DFT results

PBE gives the (111) surface plane of AlZrNi₂ in Fm3̄m, cubic (no spin) a surface energy of 1.94 J/m2.
RPBE predicts that the (0001) surface plane of TlMg in R3̄m, rhombohedral (remark: relaxed again to a volume 9% larger than its try's) has an adsorption energy of Cl by RPBE of -0.52 eV.
learned potential, on a structure that it relaxed and DFT didn't gives the (110) surface plane of TlAu₂P₂ in Cmcm, orthorhombic an adsorption energy of H by a learned potential, on a structure that it relaxed and DFT didn't of -0.29 eV, an adsorption energy of CH3 by a learned potential, on a structure that it relaxed and DFT didn't of 0.04 eV and an adsorption energy of H less that of CH3 by a learned potential, on a structure that it relaxed and DFT didn't of -0.33 eV.
VASP (PBEsol with hybrid band edges) gives SnO grown at 400 °C (anion share 1) with Tl at a doping level of 10^16.3 cm⁻³ (remark: an upper limit) a log10 of the compensating charge per cm³ of 12.
optB86b-vdW gives GaNaP₂S₆ in P312, trigonal a volume of 21.6 Å³/atom.
a fit to the RPA's screening (on r²SCAN's bands) predicts that Pb2ZnTeO6 in R-3 has an inverse range of the screening of 1.41 Å⁻¹.
PBE gives the (201) surface plane of Sn₂Th₃ in P4/mbm, tetragonal a surface energy of 1.09 J/m2.
r2SCAN gives V2B3 in Cmcm a density of 5.42 g/cm³, an energy above competing phases of -3 meV/atom, a cohesive energy of 6.43 eV/atom and a states at Fermi level of 0.39 per eV per atom.